First-principles data

With BEEF-vdW, we obtain for YCo2Ge2 in I4/mmm, #139 (+3% (001) biaxial strain, out-of-plane dimension fixed) a density of states within about 0.2 eV of the Fermi level of 0.920 states/eV per atom, an energy relative to the unstrained cell of 22.94 meV/atom and a mean in-plane stress, positive in tension of 7.162 GPa.

With LDA, we obtain for V2CGe in P63/mmc (at 6 GPa) a density of states within about 0.2 eV of the Fermi level of 0.616 states/eV per atom.

Calculations on TiRuCoGa in F-43m, #216 with LDA yield a density of states within about 0.2 eV of the Fermi level of 0.137 states/eV per atom.

With LDA, we obtain for Ti2Sn in I4/mmm, #139 a density of states within about 0.2 eV of the Fermi level of 1.003 states/eV per atom and a mean Fermi velocity of 1.964 10⁵ m/s.

Calculations on hafnium lead carbide MAX phase ((0001)-plane biaxial strain: -0.75%) with PBEsol yield a density of states within about 0.2 eV of the Fermi level of 0.404 states/eV per atom, an energy relative to the unstrained cell of 1.779 meV/atom and a mean in-plane stress, positive in tension of -2.062 GPa.

With PBEsol, we obtain for Y3PtZn2 in P-3m1, #164 a density of states within about 0.2 eV of the Fermi level of 0.590 states/eV per atom, a shear modulus (Hill average) of 38.18 GPa, a Young's modulus (Hill average) of 99.55 GPa, an elastic constant C11 of 141.6 GPa, an elastic constant C12 of 61.88 GPa and an elastic constant C13 of 52.62 GPa.

With r2SCAN, we obtain for Al4Sb3As in R-3m (at 6 GPa) a density of states within about 0.2 eV of the Fermi level of 0.362 states/eV per atom.

With PBEsol, we obtain for MgLuZn in P-62m, #189 a density of states within about 0.2 eV of the Fermi level of 0.655 states/eV per atom.

With PBEsol+SOC, we obtain for Hf4N in Pm-3m, #221 a density of states within about 0.2 eV of the Fermi level of 0.848 states/eV per atom.

With optB88-vdW, we obtain for Y3LiCu2 in P4/mmm a density of states within about 0.2 eV of the Fermi level of 0.713 states/eV per atom.

With AM05, we obtain for Si4CGe3 in Amm2, #38 (12 GPa) a density of states within about 0.2 eV of the Fermi level of 0.085 states/eV per atom.

With TPSS, we obtain for SnGe5C2 in R3m, #160 ((0001)-plane biaxial strain: +1.5%) a density of states within about 0.2 eV of the Fermi level of 0.092 states/eV per atom.

Calculations on TaAuZn2 in Fm-3m, #225 with r2SCAN yield a density of states within about 0.2 eV of the Fermi level of 0.624 states/eV per atom, a mean Fermi velocity of 3.423 10⁵ m/s, a Drude plasma energy (mean over directions) of 4.055 eV and a resistivity times mean free path, ρλ (mean over directions) of 13.90 10⁻¹⁶ Ω m².

Calculations on Zr2CO in R-3m, #166 (+0.5% strain applied along the [0001] axis) with LDA yield a density of states within about 0.2 eV of the Fermi level of 0.300 states/eV per atom and a mean Fermi velocity of 6.530 10⁵ m/s.

Calculations on Ag2CuSn in P4/mmm, #123 with HSE06 yield a density of states within about 0.2 eV of the Fermi level of 0.268 states/eV per atom and a mean Fermi velocity of 12.25 10⁵ m/s.

Calculations on YHfPt4Ga2 in P-6m2, #187 with LDA yield a density of states within about 0.2 eV of the Fermi level of 0.482 states/eV per atom.

With HSE06, we obtain for TiSn in P6/mmm a density of states within about 0.2 eV of the Fermi level of 0.373 states/eV per atom, a spin polarisation near the Fermi level of -2.63 % and a largest spin moment on one atom of 0.791 μB.

Calculations on Ru2CuAl3 in Cmmm, #65 with r2SCAN+rVV10 yield a density of states within about 0.2 eV of the Fermi level of 0.297 states/eV per atom.

With LDA, we obtain for RhNi2Ag3 in P4/mmm, #123 a density of states within about 0.2 eV of the Fermi level of 1.395 states/eV per atom, a spin polarisation near the Fermi level of -38.53 % and a largest spin moment on one atom of 0.416 μB.

Calculations on Sr2CuCoSi2 in P-4m2, #115 with HSE06 yield a density of states within about 0.2 eV of the Fermi level of 0.341 states/eV per atom, a spin polarisation near the Fermi level of 4.87 % and a largest spin moment on one atom of 1.750 μB.

Calculations on Sn3SiGe4 in Cm, #8 (0.5 GPa) with optB86b-vdW yield a density of states within about 0.2 eV of the Fermi level of 0.106 states/eV per atom.

With WC, we obtain for TiMoInC in P6_3mc, #186 a density of states within about 0.2 eV of the Fermi level of 0.406 states/eV per atom.

With BLYP, we obtain for TiAuZnAl in Pmmm, #47 a density of states within about 0.2 eV of the Fermi level of 0.654 states/eV per atom and a mean Fermi velocity of 3.941 10⁵ m/s.

Calculations on TaFeIr2 in I-4m2, #119 with PBEsol (remark: not the ground state) yield a density of states within about 0.2 eV of the Fermi level of 0.928 states/eV per atom, a mean Fermi velocity of 3.123 10⁵ m/s, a spin polarisation near the Fermi level of -16.78 % and a largest spin moment on one atom of 0.804 μB.

Calculations on Mg2AgZn3 in R-3m, #166 with PBEsol yield a density of states within about 0.2 eV of the Fermi level of 0.270 states/eV per atom.

With r2SCAN+D3(BJ), we obtain for Mg5InGa in P4/mmm, #123 (remark: doubtful: the k-mesh, or the interpolation on it, may be too coarse) a density of states within about 0.2 eV of the Fermi level of 0.285 states/eV per atom.

With LDA+SOC, we obtain for Fe3Al2Si in P4/mmm (remark: doubtful: the result may owe much to the strain of another method's geometry) a density of states within about 0.2 eV of the Fermi level of 0.967 states/eV per atom, a largest spin moment on one atom of 1.414 μB and a largest orbital moment on one atom, in size of 0.066 μB.

With HSE06, we obtain for hexagonal tricobalt nitride (+1.5% [0001] uniaxial strain, lateral dimensions fixed) (remark: doubtful: the cell isn't fully relaxed) a density of states within about 0.2 eV of the Fermi level of 0.141 states/eV per atom, a spin polarisation near the Fermi level of -43.15 %, a largest spin moment on one atom of 2.102 μB, an energy relative to the unstrained cell of 71.64 meV/atom and a uniaxial stress, positive in tension of 3.300 GPa.

With HSE06, we obtain for WTi3Si4 in Pmm2, #25 a density of states within about 0.2 eV of the Fermi level of 0.327 states/eV per atom.

With LDA (VWN), we obtain for Cu7P in Fm-3m, #225 a density of states within about 0.2 eV of the Fermi level of 0.316 states/eV per atom.

Calculations on TaNb3AsSb3 in Pmm2, #25 with r2SCAN yield a density of states within about 0.2 eV of the Fermi level of 0.224 states/eV per atom.

Calculations on ScNbCo4 in F-43m with vdW-DF-cx yield a density of states within about 0.2 eV of the Fermi level of 1.284 states/eV per atom.